Simulation summary

Compound, Symmetry, Case, Method, Remark, Log10 of the vacancies per host atom needed to trap half of the Br (100 °C), Log10 of the vacancies per host atom needed to trap half of the Br (400 °C), Log10 of the vacancies per host atom needed to trap half of the Br (800 °C)
RuAl (ruthenium aluminide), #221, one Br atom captured by the Al monovacancy, r²SCAN, "not checked against measurements; the small cell strains the interstitial, raising its energy; the lone vacancy reconstructs, with one Ru atom moved from its own site to a site of Al", -87.4, -48.3, -30.1